Calculated properties

Crystal; Symmetry; Case; Method; Remark; Result; measured
the aqueous reaction HF + C6H15FSi4 (SMILES F[Si]12C[SiH]3C[SiH](C[SiH](C3)C1)C2) → C6H16F2Si4 (SMILES C[SiH]1C[SiH]2C[SiH](C1)C[Si](F)(F)C2); -; undissociated molecules at 1 mol/L in pure water, no explicit solvent; PBE0-D3(BJ)/SMD//B3LYP-D4; "checked against only a few measurements; the continuum hydrates HF too weakly"; Gibbs energy of reaction at 25 °C -88.4 kJ/mol; -
system of two uncharged Li atoms in free space; -; lowest electronic state obtained, classical binary collision, repulsive part of the potential only, energy in the centre-of-mass frame; scalar-relativistic CCSD(T); "not checked against measurements; less sure, as one determinant describes the pair poorly"; "momentum-transfer cross section (at 100 eV) 0.602 Å²; momentum-transfer cross section (at 300 eV) 0.212 Å²; momentum-transfer cross section (at 1000 eV) 0.0490 Å²"; -
wurtzite Al0.75Sc0.25N doped with O (6.25% of anion sites), charge-compensated by cation vacancies (2.08% of cation sites); -; (0001)-oriented film at +2% biaxial strain, single Al35Sc12N45O3 special quasirandom structure, monodomain; r2SCAN+rVV10; -; "clamped-ion piezoelectric constant e33 -0.36 C/m²; internal-strain part of the piezoelectric constant e33 2.93 C/m²; clamped-ion elastic constant C33 359 GPa"; -
hydroxylated β-Ga2O3(010) (5.8 terminal OH/nm², 5.8 bridging OH/nm²); -; "Hf atom (in Cl3Hf; bonded to 3 Cl, and to 3 O of the surface) of the adsorbed product of the step O-H* + HfCl4 → O-HfCl3* + HCl, surface concentration Γ = 0.73 nm⁻²"; r2SCAN ΔSCF on r2SCAN+rVV10 geometries; "not checked against measurements; the product may have lower forms; less sure for a transition metal in a compound"; "core-level Hf 4f7/2 binding-energy shift (relative to Hf bonded to 4 Cl in gaseous HfCl4) -1.88 eV; initial-state part of the Hf 4f7/2 shift (relative to Hf bonded to 4 Cl in gaseous HfCl4) -0.83 eV; final-state (screening) part of the Hf 4f7/2 shift (relative to Hf bonded to 4 Cl in gaseous HfCl4) -1.05 eV"; -
RuCp2 adsorbed on Ru(0001) precovered with 1.9 (Cp) per nm²; -; simulation cell of 1.59 nm² in the surface plane; optB88-vdW//rev-vdW-DF2; the same calculation in rev-vdW-DF2 missed its lab check on clean surfaces; adsorption energy (negative if bound) -0.81 eV; -
gas-phase reaction Cu(dmap) + H2O → Cu(OH) + Hdmap; -; dmap: 1-dimethylamino-2-propoxo; PBE0-D3(BJ); not checked against measurements; "reaction enthalpy at 298 K 44.4 kJ/mol; reaction entropy at 298 K and 1 bar 27 J/(mol K)"; -
amorphous Al2O3 between TiN(001) electrodes with 5.2 more O per nm²; -; "N atom (bonded to 5 Ti at 2.04 to 2.16 Å; 4.0 Å from the defect's centre; in the electrode's outer plane) at Y on Al's site (3.6 Å into the amorphous Al2O3 from the electrode's outer plane) in a stack"; r2SCAN meta-GGA; "one small model of the interface; the stack has a lower, rebuilt form; includes a wider rearrangement of the stack; atoms move off their sites"; Bader charge of N (ground state) -1.66 e; -
β-Si3N4(0001) with 6.0 NH2 and 6.0 NH per nm²; -; "band of the antisymmetric Si-N stretch of NH bonded to two Si (mixed with the bend of NH bonded to two Si; one mode per cell) at the reacting site after the step N-H* + MoF6 → N-MoF5* + HF, 1.5 nm² cell"; r2SCAN+rVV10; "not checked against measurements; the product may have lower forms; less sure, as it couples to atoms that were held"; infrared intensity (per cell, field normal to the surface) 3.4 km/mol; -
cubic HfN; Fm-3m; -; r2SCAN meta-GGA; -; formation energy -1.92 eV/atom; formation enthalpy -369.3 kJ/mol (298 K)
OH-terminated amorphous HfO2 (6.7 OH nm⁻²); -; "reaction [C2H3O2]* + Hf(MeCp)2Me(OMe) → Me* + [C2H3O2]Hf(MeCp)2(OMe)* (Hf(MeCp)2Me(OMe) = methoxo(methyl)bis(methylcyclopentadienyl)hafnium) at a full inhibitor layer of acetic acid (bound by AcOH + OH* → C2H3O2* + H2O; 6.7 per nm²), less one molecule per cell,, lateral cell area: 1.19 nm²"; r2SCAN+rVV10; one patch of a glass that a learned potential made; "reacting Hf-O distance at the transition state 2.25 Å; reacting C-Hf distance at the transition state (shorter of two) 2.54 Å; reacting C-Hf distance at the transition state (longer of two) 2.75 Å"; -
reaction NiHF(g) → NiF(g) + H(g); -; -; r2SCAN-D4//ωB97X-D3(BJ); "not checked against measurements; an electronic state is unsure"; bond dissociation energy at 0 K 2.97 eV; -
amorphous GaZnO_x (Ga/Zn = 2/1); -; "O atom (bonded to 1 Ga and 3 Zn; 3.32 Å from the defect) at an O vacancy (charge 0; the missing O was bonded to 1 Ga and 2 Zn; nearest metals Zn at 1.3 Å, Ga at 1.8 Å, Zn at 2.8 Å, Ga at 3.0 Å and Zn at 3.1 Å)"; HSE06 on r2SCAN geometries; "such values missed their lab check; a learned potential made the glass; includes a lasting rearrangement of the glass"; quadrupole coupling C_Q of ¹⁷O 1.52 MHz; -
hydroxylated monoclinic ZrO2(-111), with 4.5 bridging OH per nm²; -; "HfCl4 adsorbed on a full inhibitor layer of butanethiol (bound by BuSH + OH* → C4H9S* + H2O; 3.0 per nm²), 1.33 nm² cell"; optB88-vdW//r2SCAN+rVV10; not checked against measurements; molecular adsorption energy (negative if bound) -2.37 eV; -
aqueous half-reaction [MoO2Cl2(OH)(H2O)]⁻ + H⁺ + e⁻ ⇌ [MoOCl2(OH)2(H2O)]⁻; -; -; PBE0-D3(BJ)/SMD//B3LYP-D4 with no outer waters; "the same calculation in ωB97M-V/SMD missed its lab check; the method's mean absolute error on like measurements is 0.38 V"; standard reduction potential vs SHE 0.37 V; -
Ti(NH)Cl2* → TiNCl2* + H* on N/Ti-terminated TiN(100); -; -; harmonic transition-state theory on r2SCAN+rVV10//rev-vdW-DF2; the same calculation in rev-vdW-DF2 missed its lab check on barriers; "log10 of the forward rate constant in s⁻¹ (200 °C) 0.2; log10 of the forward rate constant in s⁻¹ (300 °C) 2.3; log10 of the forward rate constant in s⁻¹ (400 °C) 3.8; log10 of the backward rate constant in s⁻¹ (300 °C, per site at unit coverages) 6.9"; -
gas-phase reaction Si3H8 → SiH2(SiH3) + SiH3; -; -; PBE0-D3(BJ); -; "Si-Si distance to the leaving ligand in the reactant 2.338 Å; total Wiberg-Mayer bond order to the leaving ligand 1.00; relaxed force constant of the bond that breaks 167 N/m; electronic dissociation energy to unrelaxed fragments 319 kJ/mol"; -
hydroxylated α-Al2O3(0001) surface (15.3 bridging OH nm⁻²); -; "reaction O-AlMeCl* + H2O → O-AlCl(OH)* + CH4 (co-reactant's ligand exchange; following O-H* + AlMe2Cl → O-AlMeCl* + CH4; the grafted Al is bonded to one O and two OH of the surface), 1.37 nm² slab cell"; HSE06-D3(BJ)//r2SCAN+rVV10; not checked against measurements; "adsorption energy before reaction (negative if bound) -0.64 eV; reaction energy (from the separated reactants to the separated products) -1.77 eV; reaction energy (from the separated reactants to the adsorbed products, before desorption) -1.99 eV; desorption energy of the gaseous product 0.22 eV"; -
cubic Al3Sc; Pm-3m; free-standing [111] nanowire (d = 0.93 nm), wire stoichiometry Al21Sc7, 28 atoms in the 1D unit cell, temperature 300 K, axial current flow; r2SCAN meta-GGA; "not checked against measurements; magnetic here, unlike the bulk, perhaps spuriously; another spin state competes; the k-mesh may miscount a channel"; "ballistic conductance 2.11 G₀; ballistic conductance per cross-sectional area 0.242 ×10¹⁵ S/m²; ratio to the bulk's ballistic conductance per area 0.443; ratio to the bulk's conductivity (at the same constant relaxation time) 0.134; share of the ballistic conductance in the majority spin channel 49 %"; -
In-Ga-Zn oxide (amorphous, 1:3:6 metal atomic ratio); -; "O atom (bonded to 1 Ga and 3 Zn; 3.62 Å from the defect) at interstitial H (charge -1; as H on metal; nearest metals Zn at 1.6 Å, Zn at 1.7 Å, Zn at 2.7 Å, Zn at 3.0 Å and Zn at 3.0 Å)"; r2SCAN meta-GGA; "such values missed their lab check; a learned potential made the glass; usually not the lowest form at this charge"; "quadrupole coupling C_Q of ¹⁷O -3.17 MHz; field-gradient asymmetry η 0.56"; -
Si0.5Ge0.5(100), with OH on each dimer's Si and H on its Ge, on alternate sides of the row, after replacing 2.4 OH per nm² by F; -; lateral cell area of 1.23 nm²; r2SCAN+rVV10; one random arrangement of the alloy; "mean Bader charge before the modification (surface Si bonded to 1 F of the added atoms) 1.08 e; mean Bader charge after the modification (surface Si bonded to 1 F of the added atoms) 1.02 e; mean length of the intact back bonds to Ge, Si before the modification (surface Si bonded to 1 F of the added atoms) 2.405 Å; mean length of the intact back bonds to Ge, Si after the modification (surface Si bonded to 1 F of the added atoms) 2.400 Å"; -
dissociative electron attachment to gas-phase As(OH) giving As⁻ + OH; -; -; PBE0-D3(BJ)//ωB97X-D3(BJ); not checked against measurements; thermochemical threshold energy at 0 K 2.41 eV; -
gas-phase reaction BHEt2 → BEt2 + H; -; -; PBE0-D3(BJ); not checked against measurements; "bond dissociation enthalpy at 298 K 414.0 kJ/mol; reaction entropy at 298 K and 1 bar 116 J/(mol K)"; -
N dangling bond (back-bonded to two Ga and one Al) near the Al2O3/Al0.25Ga0.75N(0001) interface; -; 1.1 Å into the Al0.25Ga0.75N from interface 2, the N face, (000-1), of Al0.25Ga0.75N against Al2O3, total charge +1, reaction: among the atoms of N-H + H on an anion, a step that breaks N-H and O-H and forms N-H and O-H; r2SCAN + harmonic transition-state theory; "one path at one site in one model; a more direct path may be much lower; more than one step, with one saddle converged; only H's modes are counted; no tunnelling; not checked against measurements"; "kinetic isotope effect on the forward rate, hydrogen over deuterium (at 125 °C) 4.4; kinetic isotope effect on the forward rate, hydrogen over deuterium (at 400 °C) 2.6; kinetic isotope effect on the reverse rate, hydrogen over deuterium (at 125 °C) 4.4; kinetic isotope effect on the reverse rate, hydrogen over deuterium (at 400 °C) 2.6"; -
reaction MoCp(NH)* + H* → Mo(NH)* + CpH* on Mo/N-terminated β-Mo2N(001); -; -; harmonic transition-state theory on RPBE//rev-vdW-DF2; "the saddle is only one stage's, and another may be higher; the barrier may be too low, as DFT didn't follow the whole path; DFT didn't follow the whole path; the saddle is mainly another motion than the bond's breaking"; "log10 of the forward rate constant in s⁻¹ (200 °C, per site at unit coverages) -16.3; log10 of the forward rate constant in s⁻¹ (300 °C, per site at unit coverages) -11.2; log10 of the forward rate constant in s⁻¹ (400 °C, per site at unit coverages) -7.6"; -